Calculated properties

Compound & Symmetry & System & Theory & Result \\
\hline
Zr2SSeTe2 & Pm & - & r2SCAN+D3(BJ) & electronic DOS in a window of about ±0.2 eV centered on the Fermi energy 0.110 states/eV per atom \\
LuRu$_2$Ga$_2$B & P4/mmm & - & DFT-r2SCAN & electronic DOS in a window of about ±0.2 eV centered on the Fermi energy 0.282 states/eV per atom; direction-averaged Drude plasma frequency 3.540 eV; Drude ħω_p (ab-plane component) 3.517 eV; c-axis Drude plasma frequency 3.587 eV; bulk resistivity × MFP, directional mean 21.79 10⁻¹⁶ Ω m²; ρλ perpendicular to the c-axis 20.43 10⁻¹⁶ Ω m² \\
Zr$_2$PdCu$_3$In$_2$ & P$\bar{4}$m2 & - & DFT-PBEsol & electronic DOS in a window of about ±0.2 eV centered on the Fermi energy 0.250 states/eV per atom; G$_{Hill}$ 49.49 GPa; Young's modulus E in the Hill approximation 132.8 GPa; elastic modulus C$_{11}$ 227.3 GPa; elastic modulus C$_{12}$ 64.71 GPa; elastic modulus C$_{13}$ 125.0 GPa \\
Mg$_2$ZrPd & P4/mmm & - & DFT-PBEsol & electronic DOS in a window of about ±0.2 eV centered on the Fermi energy 0.896 states/eV per atom; direction-averaged Drude plasma frequency 4.554 eV; Drude ħω_p (ab-plane component) 4.724 eV; c-axis Drude plasma frequency 4.195 eV; bulk resistivity × MFP, directional mean 10.62 10⁻¹⁶ Ω m²; ρλ perpendicular to the c-axis 9.902 10⁻¹⁶ Ω m² \\
InAl$_3$N$_2$As$_2$ & Cm & at the lattice parameters of GaAl$_3$N$_2$As$_2$ & r2SCAN+D3(BJ) & electronic DOS in a window of about ±0.2 eV centered on the Fermi energy 0.030 states/eV per atom \\
VMo$_2$B$_2$ & P4/mbm & - & SCAN & electronic DOS in a window of about ±0.2 eV centered on the Fermi energy 0.437 states/eV per atom \\
V$_4$C & I4$_1$/amd & - & DFT-HSE06 & electronic DOS in a window of about ±0.2 eV centered on the Fermi energy 0.343 states/eV per atom \\
FeRhCoSi & F$\bar{4}$3m & under uniaxial strain of -2% in the [001] direction & HSE12s & electronic DOS in a window of about ±0.2 eV centered on the Fermi energy 0.120 states/eV per atom; degree of spin polarisation around E$_F$ 99.99 %; largest local spin magnetic moment μ$_{spin}$ 3.690 Bohr magnetons; strain energy E$_s$ 3.328 meV per atom; applied uniaxial stress (σ > 0 for tension) -4.310 GPa \\
Ta$_2$Ga & I4/mmm & - & DFT-r2SCAN & electronic DOS in a window of about ±0.2 eV centered on the Fermi energy 0.766 states/eV per atom; ⟨v$_F$⟩ 3.250 10⁵ m/s; direction-averaged Drude plasma frequency 3.927 eV; Drude ħω_p (ab-plane component) 3.745 eV; c-axis Drude plasma frequency 4.266 eV; bulk resistivity × MFP, directional mean 12.07 10⁻¹⁶ Ω m² \\
Ta$_5$Ru & P4/mmm & - & r2SCAN+SOC & electronic DOS in a window of about ±0.2 eV centered on the Fermi energy 0.712 states/eV per atom \\
SnSb & R3m & on the lattice of BiSb & optB86b-vdW & electronic DOS in a window of about ±0.2 eV centered on the Fermi energy 0.568 states/eV per atom; ⟨v$_F$⟩ 10.21 10⁵ m/s \\
Ti$_2$Au$_3$ & P4/nmm & - & DFT-PBEsol & electronic DOS in a window of about ±0.2 eV centered on the Fermi energy 0.577 states/eV per atom; degree of spin polarisation around E$_F$ 17.68 %; G$_{Hill}$ 58.13 GPa; Young's modulus E in the Hill approximation 156.6 GPa; elastic modulus C$_{11}$ 197.7 GPa; elastic modulus C$_{12}$ 171.9 GPa \\